Simulation summary

a Se vacancy with added O near the interface of amorphous Al2O3 on monolayer WSe2 (1.6 Å into the monolayer WSe2 from interface 1) was studied in TASK (remark: one site in one model; one charge is only metastable; includes a wider rearrangement of the stack; the same calculation in HSE06 missed its lab check), where its trap level E$_t$(0/-1) measured from E$_V$ of the WSe$_2$ monolayer equals 2.57 eV.